{"compound": "AlGaMgO4", "space_group": "P4122", "method": "DFT (r2SCAN)", "n_o": 1.800, "n (E ∥ c)": 1.800}
{"compound": "BaCaMgO8Si2Sr", "space_group": "P3m1", "method": "DFT (r2SCAN)", "n_o": 1.763, "n (E ∥ c)": 1.806}